Calculated properties

Compound, Symmetry, Theory, Result
Sn4ZnNi3Y2, P-4m2, r2SCAN, Ni–Sn nearest-neighbor distance 2.46 angstrom; Zn–Sn nearest-neighbor distance 2.61 angstrom; Y–Sn nearest-neighbor distance 3.26 angstrom
Cs3CuBr5, Ibam, r²SCAN+rVV10, Cu–Br nearest-neighbor distance 2.38 angstrom; Cs–Br nearest-neighbor distance 3.48 angstrom
Al12HfMg16, R3m, r2SCAN, nearest-neighbour Al–Al distance 2.64 angstrom; Mg–Al nearest-neighbor distance 2.81 angstrom; nearest-neighbour Mg–Mg distance 3.01 angstrom; Mg–Hf nearest-neighbor distance 3.02 angstrom
Li7Nb8O24, P1, r2SCAN, Nb–O nearest-neighbor distance 1.84 angstrom; Li–O nearest-neighbor distance 1.98 angstrom
AgSe5, Cc, r²SCAN+rVV10, nearest-neighbour Se–Se distance 2.33 angstrom; Ag–Se nearest-neighbor distance 2.56 angstrom
Ti4AsN2S, P-6m2, r2SCAN, Ti–N nearest-neighbor distance 2.12 angstrom; Ti–S nearest-neighbor distance 2.51 angstrom; Ti–As nearest-neighbor distance 2.60 angstrom
Pd2CuS4, Cmmm, r2SCAN, Cu–S nearest-neighbor distance 2.25 angstrom; Pd–S nearest-neighbor distance 2.37 angstrom
UOBr, R-3m, r²SCAN+rVV10, U–O nearest-neighbor distance 2.32 angstrom; U–Br nearest-neighbor distance 3.04 angstrom
CrZr10Sb5, I422, r2SCAN, Cr–Sb nearest-neighbor distance 2.80 angstrom; nearest-neighbour Zr–Zr distance 2.80 angstrom; Zr–Cr nearest-neighbor distance 2.91 angstrom; Zr–Sb nearest-neighbor distance 2.93 angstrom
Ag6YGe2, P4/mmm, r2SCAN, nearest-neighbour Ge–Ge distance 2.40 angstrom; Ag–Ge nearest-neighbor distance 2.64 angstrom; nearest-neighbour Ag–Ag distance 2.91 angstrom; Y–Ge nearest-neighbor distance 3.17 angstrom
SnPbNa2S4, Pmn21, r²SCAN+rVV10, Sn–S nearest-neighbor distance 2.39 angstrom; Pb–S nearest-neighbor distance 2.63 angstrom; Na–S nearest-neighbor distance 2.73 angstrom
SrMgPdSi2, I-4m2, r2SCAN, nearest-neighbour Si–Si distance 2.38 angstrom; Mg–Si nearest-neighbor distance 2.62 angstrom; Pd–Si nearest-neighbor distance 2.62 angstrom; Sr–Si nearest-neighbor distance 3.24 angstrom
KAgUCl6, P-31c, r²SCAN+U, U–Cl nearest-neighbor distance 2.65 angstrom; Ag–Cl nearest-neighbor distance 2.76 angstrom; K–Cl nearest-neighbor distance 3.14 angstrom
Cs2LiGdBr6, Fm-3m, r²SCAN+rVV10, Li–Br nearest-neighbor distance 2.70 angstrom; Gd–Br nearest-neighbor distance 2.80 angstrom; Cs–Br nearest-neighbor distance 3.89 angstrom
VSnF5, Immm, r²SCAN+U, V–F nearest-neighbor distance 1.90 angstrom; Sn–F nearest-neighbor distance 2.31 angstrom
Ac2B4O9, P-1, r2SCAN, B–O nearest-neighbor distance 1.37 angstrom; Ac–O nearest-neighbor distance 2.47 angstrom
Cu2KCl4, Fddd, r²SCAN+U+rVV10, Cu–Cl nearest-neighbor distance 2.34 angstrom; K–Cl nearest-neighbor distance 3.00 angstrom
In2SnBi, P4mm, r²SCAN+rVV10, nearest-neighbour Bi–Bi distance 3.29 angstrom; nearest-neighbour In–In distance 3.29 angstrom; nearest-neighbour Sn–Sn distance 3.29 angstrom
PtIr6W5, Immm, r2SCAN, W–Ir nearest-neighbor distance 2.71 angstrom; Ir–Pt nearest-neighbor distance 2.77 angstrom
AlCaSr, Cmcm, r2SCAN, nearest-neighbour Al–Al distance 2.67 angstrom; Ca–Al nearest-neighbor distance 3.24 angstrom; Sr–Al nearest-neighbor distance 3.48 angstrom
Ga5MnSc, P4/mmm, r2SCAN, Mn–Ga nearest-neighbor distance 2.50 angstrom; nearest-neighbour Ga–Ga distance 2.72 angstrom; Sc–Ga nearest-neighbor distance 2.89 angstrom
SnAg3Sr4, Pmm2, r2SCAN, nearest-neighbour Ag–Ag distance 2.90 angstrom; Ag–Sn nearest-neighbor distance 2.99 angstrom; Sr–Ag nearest-neighbor distance 3.32 angstrom
Cu4MgLa2Si3, P-4m2, r2SCAN, Cu–Si nearest-neighbor distance 2.38 angstrom; Mg–Cu nearest-neighbor distance 2.53 angstrom; La–Si nearest-neighbor distance 3.16 angstrom
Co2S3O12, R-3c, r²SCAN+U, S–O nearest-neighbor distance 1.47 angstrom; Co–O nearest-neighbor distance 1.97 angstrom